MACE-MPA-0 (machine-learned potential) gives TaGe [P-6m2] a mean atomic volume of 16.6 Å^3/atom.